At the r2SCAN level, AuCa₂Ge₂Si (space group Fmmm, orthorhombic) shows an absorptive part of the interband relative permittivity at 3 eV of 13 and an absorptive part of the interband relative permittivity at 5 eV of 6.6.
At the r2SCAN level, AgGa₅La (space group P4/mmm, tetragonal) shows a 5d orbital population per La atom (occupied states) of 2.5, an occupied La 5d band centre relative to EF of -2.93 eV, a 4f orbital population per La atom (occupied states) of 0.2, an occupied La 4f band centre relative to EF of -1.32 eV, a 4d orbital population per Ag atom (occupied states) of 9.6 and an occupied Ag 4d band centre relative to EF of -6.05 eV.